Computed values

Within r2SCAN, Ba2TiTaO6 (Fm-3m) is found to have an E<sub>f</sub> of -3.37 eV atom⁻¹. Pb4GeS4Se (R3m) was studied in OFR2 (remark: doubtful: it includes the strain energy of another functional's geometry), where its E<sub>f</sub> equals -0.55 eV atom⁻¹. hexagonal BiTeF (No. 186) was studied in rev-vdW-DF2, where its E<sub>f</sub> equals -1.15 eV atom⁻¹. orthorhombic SnCuPd<sub>2</sub> (No. 59) was studied in WC (remark: doubtful: it includes the strain energy of another functional's geometry), where its E<sub>f</sub> equals -0.38 eV atom⁻¹. Within r2SCAN, trigonal NiCs<sub>2</sub>TeO<sub>6</sub> (No. 164) is found to have an E<sub>f</sub> of -1.39 eV atom⁻¹. Within HSE06, tetragonal Si<sub>3</sub>ZrO<sub>8</sub> (No. 111) (remark: doubtful: it includes the strain energy of another functional's geometry) is found to have an E<sub>f</sub> of -2.67 eV atom⁻¹. ZrTiSnS6 (R-3) (R-3 order with 0% unlike pairs) was studied in r²SCAN+D3(BJ), where its E<sub>f</sub> equals -1.28 eV atom⁻¹. Pd3Sb (Pm-3m) was studied in r2SCAN, where its E<sub>f</sub> equals -0.35 eV atom⁻¹. Within rVV10, trigonal MoWTiSe<sub>6</sub> (No. 156) is found to have an E<sub>f</sub> of -0.66 eV atom⁻¹. Within SevenNet-0 (machine-learned potential), tetragonal TiMgO<sub>3</sub> (No. 99) is found to have an E<sub>f</sub> of -2.77 eV atom⁻¹. As measured, TiMgO3 (R-3) has a formation enthalpy of -1576.2 kJ/mol. tetragonal SnInTe<sub>2</sub> (No. 123) was studied in mBEEF, where its E<sub>f</sub> equals -0.26 eV atom⁻¹. Within r2SCAN, orthorhombic MoV<sub>2</sub>C<sub>2</sub> (No. 36) is found to have an E<sub>f</sub> of -0.46 eV atom⁻¹.